[r2SCAN+rVV10] bare TiN(100), reaction [C5H7O2]* + HfCl4 → Cl* + [C5H7O2]HfCl3* at a full inhibitor layer of acetylacetone (enol) (bound by Hacac → C5H7O2* + ½ H2; 3.4 per nm²), 1.78 nm² cell (remark: an unconfirmed saddle): partial charge of the reacting Ti atom at the transition state from Bader analysis = 1.92 e, partial charge of the reacting O atom at the transition state from Bader analysis = -1.20 e, partial charge of the reacting Hf atom at the transition state from Bader analysis = 2.33 e, partial charge of the reacting Cl atom at the transition state from Bader analysis = -0.70 e